Simulation summary

crystal, case, functional, remark, result
isolated neutral He–He diatomic system, "lowest state found, referenced to the free atoms", scalar-relativistic ωB97M-V, the same calculation in r2SCAN missed its lab check on noble gases' repulsion below 80 eV, interaction energy (0.6 Å apart) 18.59 eV; interaction energy (0.7 Å apart) 12.77 eV; interaction energy (0.8 Å apart) 8.710 eV; interaction energy (0.9 Å apart) 5.899 eV; interaction energy (1 Å apart) 3.967 eV; interaction energy (1.1 Å apart) 2.650 eV
"Ar–Ti pair (neutral atoms, isolated)", "lowest state found, referenced to the free atoms", scalar-relativistic PBE0, not checked against measurements, interaction energy (1.8 Å apart) 4.144 eV; interaction energy (2 Å apart) 1.969 eV; interaction energy (2.2 Å apart) 0.923 eV; interaction energy (2.4 Å apart) 0.467 eV; interaction energy (2.6 Å apart) 0.274 eV; interaction energy (2.8 Å apart) 0.189 eV